DFT results

Ba2Ru7O18 in P-1, Co substituting for Ru (site 3 of 4), 1 in 7
functional: GGA-PBEsol
remark: doubtful
substitution energy: 0.59 eV

Ca3Cu2Al7 in C2/m, (100) surface, 13.5 Å film
functional: GGA-PBEsol
density of states within about 0.2 eV of the Fermi level: 0.474 states/eV per atom

RhIr3Sr2 in R-3m
functional: GGA-PBEsol
lattice constant a: 5.350 Å
lattice constant c: 13.46 Å

fluorite-type PtSn2 in Fm-3m, W substituting for Pt, 1 in 8
functional: r2SCAN+SOC
remark: doubtful
substitution energy: 3.18 eV

Co5Ir in Cm
functional: vdW-DF-cx
density of states within about 0.2 eV of the Fermi level: 1.163 states/eV per atom
spin polarisation near the Fermi level: -12.59 %
largest spin moment on one atom: 1.628 μB

Sn2S3Se in Cm, sheet, 1 monolayer
functional: r2SCAN+D3(BJ)
mean distance to the nearest neighbour: 2.592 Å
height between the outermost atoms: 3.075 Å
lattice constant a: 3.700 Å
lattice constant b: 6.398 Å

PdPtSc2 in Fm-3m, neutral point defect Pd_Pt, 32 atoms/cell
functional: r2SCAN+SOC
density of states within about 0.4 eV of the Fermi level: 0.603 states/eV per atom

BiTl2LaSe4 in P2/m, neutral point defect Bi_Tl (site 1 of 2), supercell size: 32 atoms, reference: pure elements
functional: PET-OMat-S (machine-learned potential)
formation energy: 1.55 eV

ZrY3As4 in Cmmm, point defect Ge_As (next to 4 Y and 2 Zr), sublattice concentration 1/16
functional: HSE
substitution energy: 1.32 eV

MoZnF6 in C2/m, sheet, 1 monolayer
functional: r2SCAN+rVV10
cleavage energy: 0.31 J/m²

Sc2GaN3 in Imm2
functional: GGA-PBEsol
remark: doubtful: it relaxed to a cell whose proportions differ from the given one's by over 8%
hole mass (harmonic mean over directions): 2.561 m_e

In3Y2La in P4/mmm
functional: GGA-PBEsol
volume: 26.6 Å³ per atom

In3P2As in C2, neutral point defect V_P (site 1 of 3), 36 atoms/cell
functional: r²SCAN
mean outward shift of the defect site's first shell of neighbours: -0.273 Å
largest shift of a host atom: 0.418 Å

AlGa3In2As6 in P2, neutral point defect V_As (next to 2 Ga and 2 In), 24 atoms/cell
functional: HSE
calculated widest gap near the Fermi level: 0.876 eV
calculated gap between filled and empty levels: 0.000 eV

indium monoselenide (InSe) in C2/m
functional: LDA
remark: doubtful: the gap is so narrow that the bands may be crossed or inverted
calculated band gap: 0.11 eV
experiment: InSe (phase not stated): band gap = 1.27 eV (single crystal, n-type, long-wavelength photoresponse cut-off, photocurrent spectrum cut-off)

InPt2Mg(100) surface in I4/mmm, thickness t = 10.4 Å
functional: GGA-PBEsol
calculated band gap: 0.00 eV

CdNa2Ge2S6 in Cc, point defect Mg_Cd, sublattice concentration 1/4
functional: PBEsol0
calculated widest gap near the Fermi level: 4.102 eV
calculated gap between filled and empty levels: 4.102 eV

GaInAsSb in Pmn21
functional: BEEF-vdW
calculated gap between filled and empty levels: 0.000 eV

CaRhSi in P4/nmm
functional: MACE-MPA-0 (machine-learned potential)
bulk modulus: 76 GPa

tetragonal barium peroxide, point defect Si_O, sublattice concentration 1/16
functional: GGA-PBEsol
net spin moment of the cell: 2 μB
largest spin moment on one atom: 0.182 μB

ZnMg2Te3(010) surface in Cc, thickness t = 13.4 Å
functional: LDA
electron affinity: 3.89 eV

Cu2NiRh in I-4m2
functional: PET-OMat-S (machine-learned potential)
volume: 12.2 Å³ per atom

AlInCu2Te4(100) surface in I-42m, thickness t = 6.1 Å
functional: HSE
calculated smallest direct gap: 1.838 eV

MgY3Ir2RhZn2 in Amm2, (010) surface, 18.5 Å film
functional: GGA-PBEsol
surface energy: 1.58 J/m²